Computed values

Task: estimate the MACE-MPA-0 (machine-learned potential) result for Sr2Ca2Ru4SiGe3 (I4mm) (+2.4% biaxial strain in the (001) plane) (remark: without LO-TO splitting).
Answer: highest zone-center phonon frequency 318 cm-1

Q: What does WC give for B19 MoRh (under uniaxial strain of +2.4% in the [010] direction)?
A: The volume is 14.6 Å³/atom.

Task: estimate the HSEsol result for Au2GeSSe2 (Imm2, orthorhombic).
Answer: volume 23.2 Å³/atom

Task: estimate the WC result for BaO3Pd (P6_3mc, hexagonal).
Answer: theoretical smallest direct gap 1.710 eV

Task: estimate the PBEsol result for C4MoTi4W (Pm, monoclinic).
Answer: volume 11.4 Å³/atom

Task: estimate the r²SCAN result for Zn2Pb2AsP2Sb (C2).
Answer: formation energy -0.06 eV/atom

Q: What does r²SCAN give for NaH3N3C3O3Cl (R3m) (-2.25% biaxial strain in the (0001) plane, other dimensions held)?
A: The energy relative to the unstrained cell is 3.290 meV/atom and the mean in-plane stress, positive in tension is -1.819 GPa.

Q: What does LDA give for B2 InPd?
A: The volume is 16.9 Å³/atom.

Task: estimate the PBEsol result for KLi4CuO2Se (P4/mmm).
Answer: static dielectric constant 14.4

Q: What does LDA give for TaRhNi2 (P4/mmm)?
A: The volume is 12.4 Å³/atom.

Task: estimate the MACE-MPA-0 (machine-learned potential) result for LaPd4Rh2 (I4/mmm, tetragonal).
Answer: bulk modulus 120 GPa

Q: What does SOGGA give for NiRhZn2 (P4/mmm, tetragonal)?
A: The theoretical band gap is 0.00 eV.

Task: estimate the PBEsol result for Cs2KLuCl6 (Fm-3m).
Answer: lowest optical phonon at the zone centre (negative if imaginary) -42.61 cm⁻¹, mean electronic relative permittivity 2.696, long-wavelength refractive index (mean over directions) 1.642 and birefringence (extraordinary less ordinary index) 0.000

Task: estimate the HSE06 result for BiCu3Mg2 (R-3m, rhombohedral) (remark: without LO-TO splitting).
Answer: highest zone-center phonon frequency 256 cm-1

Task: estimate the HSE06 result for TiZr2 (I4/mmm, tetragonal).
Answer: density of states within about 0.2 eV of the Fermi level 0.964 states/eV per atom and mean Fermi velocity 3.301 10⁵ m/s

Task: estimate the PBEsol result for AlCaSiZn2 (Imm2, orthorhombic).
Answer: bulk modulus 74 GPa

Task: estimate the r²SCAN result for MgSnN2 (I41/amd).
Answer: volume 11.2 Å³/atom

Task: estimate the r²SCAN result for CaCuFTe (P4/nmm, tetragonal) (biaxially strained by +1.5% in the (001) plane).
Answer: theoretical band gap 2.17 eV

Task: estimate the PBEsol result for Si6TaTiV (Fmm2, orthorhombic).
Answer: phonon-limited resistivity at 300 K 22.2 μΩ cm

Task: estimate the r²SCAN result for Co2Ge2Zn (P-3m1, trigonal).
Answer: density 8.265 g/cm³, mean distance to the nearest neighbour 2.370 Å, lattice constant a 4.011 Å, lattice constant c 4.736 Å and mean distance from the Zn site to its 6 nearest neighbours 2.443 Å

Q: What does PBEsol give for AuCd5 (P-62m, hexagonal)?
A: The density of states within about 0.2 eV of the Fermi level is 0.201 states/eV per atom, the shear modulus (Hill average) is 27.80 GPa, the Young's modulus (Hill average) is 74.89 GPa, the elastic constant C11 is 108.4 GPa, the elastic constant C12 is 55.58 GPa and the elastic constant C13 is 75.01 GPa.

Q: What does LDA give for Y2CuAgC (P4/mmm)?
A: The density of states within about 0.4 eV of the Fermi level is 0.699 states/eV per atom.

Task: estimate the PBEsol result for CdI6RhTl (P312, trigonal).
Answer: volume 37.3 Å³/atom

Q: What does vdW-DF3-opt1 give for CdPbS3Sn (P3m1, trigonal) (remark: without LO-TO splitting)?
A: The highest zone-center phonon frequency is 243 cm-1.